Computed values

Within r2SCAN+rVV10, a surface Si atom (bonded to 4 Ni and Si, and to F of the adsorbate; 0.1 Å above the adsorbate-free surface's top heavy atom) beside reacted SiF4 (split into F3Si (on Si) and F (on Si)) on clean (010) face of orthorhombic NiSi (Pnma, shortest axis b) (coverage 0.89 × 10¹⁴ cm⁻²) (remark: the thin slab distorts; the surface is metastable, as it has a lower form; other products may be lower) is found to have a smallest bond length d(Si–Ni) of 2.26 angstrom, a longest Si–Ni bond length of 2.43 angstrom, a bond distance R(Si–Si) of 2.49 angstrom and a r(Si_surf–F_ads) of 1.61 angstrom.